Computed values

Task: estimate the DFT-PBEsol result for Co₂NiAg (P4mm).
Answer: C12 99.04 GPa, C13 154.3 GPa, C33 233.4 GPa, C44 102.3 GPa, maximum local spin moment 1.640 μB and isotropic Poisson ratio (VRH) 0.319

Q: What does TASK give for a sheet of InRhBr6 (C2) (1 layer)?
A: The hole effective mass (harmonic mean over directions) is 4.065 m_e.

Task: estimate the DFT-HSE06 result for Pt₂NiCu₉ (P3̄m1).
Answer: average DOS within approximately ±0.4 eV of the Fermi level 0.282 states/eV per atom

Q: What does r2SCAN+SOC give for MgLaSn(100) surface (I4/mmm) (film 9.1 angstroms in thickness)?
A: The average DOS within approximately ±0.2 eV of the Fermi level is 0.664 states/eV per atom.

Q: What does r2SCAN+rVV10 give for Ag substituting for Cu (site 2 of 3) in TiCuAl (Amm2) (1 in 12)?
A: The average DOS within approximately ±0.4 eV of the Fermi level is 0.514 states/eV per atom, the spin polarization P close to the Fermi level is -2.69 %, the net magnetic moment of the simulation cell (spin only) is 15.88 μB and the maximum local spin moment is 1.203 μB.

Task: estimate the DD-RSH-CAM result for In replacing Sn in SnGeO₂ (P4/nmm) (1 out of 8).
Answer: calculated E_gap (HOMO-LUMO) 0.449 eV, net magnetic moment of the simulation cell (spin only) 1 μB and maximum local spin moment 0.125 μB

Task: estimate the SOGGA result for LaRh₂Si₂N(100) surface (I4/mmm) (film 6.0 angstroms in thickness).
Answer: average DOS within approximately ±0.2 eV of the Fermi level 0.604 states/eV per atom

Task: estimate the DFT-r2SCAN result for alpha-tellurium dioxide(100) surface (film 7.3 angstroms in thickness).
Answer: ionization potential 6.02 eV

Q: What does RS-DDH give for Sr replacing La in orthorhombic perovskite lanthanum gallate (1 out of 8) (remark: doubtful: the run may have ended in a false, metastable or unconverged electronic or spin state)?
A: The calculated E_gap (HOMO-LUMO) is 0.000 eV and the maximum local spin moment is 0.075 μB.

Q: What does WC give for a (111) slab of molybdenum dioxide (MoO₂) (thickness: approx. 8 Å)?
A: The maximum local spin moment is 1.429 μB.

Q: What does DFT-HSE06 give for a neutral H interstitial in Ag₂TeS (Cmc2₁) (32-atom supercell, elemental reference states) (remark: doubtful: it includes the strain energy of another functional's geometry)?
A: The E_form is 0.60 eV.

Q: What does SCAN+rVV10 give for Mn substituting for Al (site 1 of 2) in D022 VAl3 (I4/mmm) (3.7% Mn)?
A: The average DOS within approximately ±0.4 eV of the Fermi level is 0.298 states/eV per atom, the spin polarization P close to the Fermi level is -25.41 %, the net magnetic moment of the simulation cell (spin only) is 6.293 μB and the maximum local spin moment is 3.616 μB.